Calculated properties

crystal & space group & case & functional & remark & ¹⁷O Fermi contact term [MHz] & ¹⁷O dipolar hyperfine coupling T (A∥ = a$_{iso}$ + 2T) [MHz] \\
\hline
HfZrO4 & Pc & C on O's site next to La on Hf's site, polar orthorhombic phase, Hf and Zr in alternate (001) planes, charge 0, spin 1/2, on the O site with 2 Hf and 2 Zr at a mean 2.19 Å, about C1 symmetry, nucleus: O with 1 C at 1.40 Å, 1 Hf at 2.30 Å and 2 Zr at 2.30 Å, 1.4 Å from the atom with the most spin & r²SCAN on HSE06 geometries & this charge is never the stable one; in a test radical the isotropic part was over 25% off the all-electron value & -25.4 & -20.9 \\